Formula & Case & Theory & Remark & Result \\
\hline
clean (001) surface of C54-TiSi2 & reaction MoO2(acac)2 → MoO(acac)2* + O* (with further changes of bonds; MoO2(acac)2 = bis(acetylacetonato)dioxomolybdenum), cell footprint 1.57 nm² & rev-vdW-DF2//r2SCAN+rVV10 & not checked against measurements; its electronic state is in doubt; other bonds change too; the slab has a lower form & energy change of reaction from isolated reactants to adsorbed products -5.69 eV \\
H atom transfer from adsorbed AlH(CH3) to the Al-terminated θ-CuAl2(001) surface, leaving Al(CH3)* & - & RPBE//rev-vdW-DF2 & this method puts whole depositions too far uphill & Δ_rE for separately adsorbed species 0.37 eV \\
AlH(N(CH3)3)* decomposition to AlH* and N(CH3)3* over Ru(0001) & - & rev-vdW-DF2 & this method puts whole depositions too far uphill & Δ_rE for separately adsorbed species 0.45 eV \\
the reaction CH3C(CH3)O* → CH3C(CH2)O* + H* on N/Ti-terminated TiN(100) & - & RPBE//rev-vdW-DF2 & not checked against measurements & Δ_rE for separately adsorbed species 0.07 eV \\
SiF2I* -> SiF2* + I* on IrSi(011) with Si termination, in the b < a < c setting & - & RPBE//rev-vdW-DF2 & not checked against measurements & Δ_rE for separately adsorbed species -0.62 eV \\
non-crystalline SiOCN with 11 atom % H (represented by Si40O40N18C10H14) & reaction Si-O + NH3 → Si-NH2 + H-O of one molecule with one Si-O bond, attack at the Si of one SiO3N1 unit, 1.62 Å bond taken as typical, leaving O shared by 2 Si with a bridging angle of 120° & PBE0-D3(BJ) on r2SCAN+rVV10 geometries & the same calculation in r2SCAN+rVV10 missed its lab check on reaction energies; the glass is a bond-switching model; the attacked bond doesn't fully break & ΔE_r with respect to the isolated gas molecule and the empty glass host (exothermic if < 0) 1.46 eV \\
amorphous HfO2 surface bearing 6.7 OH groups per nm² & reaction O-H* + Hf(MeCp)2Me(OMe) → O-Hf(MeCp)2Me* + MeOH (Hf(MeCp)2Me(OMe) = methoxo(methyl)bis(methylcyclopentadienyl)hafnium) at a full inhibitor layer of butanethiol (bound by BuSH + OH* → C4H9S* + H2O; 3.3 per nm²), cell footprint 1.19 nm² & ωB97M-V//r2SCAN+rVV10 & not checked against measurements; a surface atom is drawn up, over an unknown barrier; one patch of a glass that a learned potential made & energy change of reaction from isolated reactants to adsorbed products 0.25 eV \\
reaction MoOF4* + Al* → MoOF3* + AlF* on the Mo(110) surface & - & RPBE//rev-vdW-DF2 & this method puts whole depositions too far uphill & Δ_rE for separately adsorbed species -1.74 eV \\
AlN(0001) with every outermost Al atom capped, 75% by NH2 and 25% by NH3 & reaction N-H* + Mo(MeCp)(CO)2(NO) → N-Mo(CO)2(NO)* + MeCpH (Mo(MeCp)(CO)2(NO) = dicarbonyl(methylcyclopentadienyl)(nitrosyl)molybdenum), cell footprint 1.00 nm² & HSE06-D3(BJ)//r2SCAN+rVV10 & not checked against measurements; the gaseous product is hardly bound there; the polar slab has an unscreened field & energy change of reaction from isolated reactants to adsorbed products 1.95 eV \\
amorphous WO3 with 4.1 OH per nm² (a model of tungsten's native oxide) & reaction Ru(EtCp)2 → C14H17Ru* + H* (by C-H scission; Ru(EtCp)2 = bis(ethylcyclopentadienyl)ruthenium), 1.46 nm² cell & HSE06-D3(BJ)//r2SCAN+rVV10 & not checked against measurements; its electronic state is in doubt; one patch of a glass that a learned potential made & energy change of reaction from isolated reactants to adsorbed products 0.11 eV \\
amorphous Al2O3 with 7.2 F per nm² & etch step *AlF + HF(g) → *AlF-F + H (on 1 O) (HF splitting its H-F bond), at a site with one Al that starts bonded to F at 1.78, O at 1.80, O at 1.88, O at 1.88 and O at 1.88 Å, 1.11 nm² cell & HSE06-D3(BJ)//r2SCAN+rVV10 & not checked against measurements; a surface atom is also pulled from its site; one patch of a glass that a learned potential made; one site of one small amorphous model; the surface is metastable, as it has a lower form & E_rxn (product minus isolated reactants) -1.28 eV \\
(2×1) Si(100) with H on every dimer atom, one each & etch step (*Si)2(*SiH)SiF + F(g) → (*Si)2SiF2 + *SiH• (F• breaking the Si-Si dimer bond), simulation cell with a 1.18 nm² cross-section parallel to the surface & RPBE//r2SCAN+rVV10 & not checked against measurements & energy change from the separated reactants to the product -3.58 eV \\
reaction of adsorbed Hf(NH2)Cl3 to give adsorbed Hf(HCl)(NH)Cl2 on a slab of HfN(100) terminated by Hf/N & - & r2SCAN+rVV10//rev-vdW-DF2 & this method puts whole depositions too far uphill; the program warned about an electronic state & Δ_rE for separately adsorbed species 3.06 eV \\
the reaction COOH* → CO* + OH* on W(110) & - & optB88-vdW//rev-vdW-DF2 & not checked against measurements & Δ_rE for separately adsorbed species -1.10 eV \\
Sc(C2H5)I2* fragmentation step giving ScI2* + C2H5* on an Al3Sc(111) slab with an Al/Sc mixed termination & - & RPBE//rev-vdW-DF2 & this method puts whole depositions too far uphill & Δ_rE for separately adsorbed species 0.16 eV \\
elementary step SiCl3OH* → SiCl2OH* + Cl* on the Ru/Si-terminated (110) surface of RuSi in the CsCl structure type & - & r2SCAN+rVV10//rev-vdW-DF2 & not checked against measurements & Δ_rE for separately adsorbed species -0.73 eV \\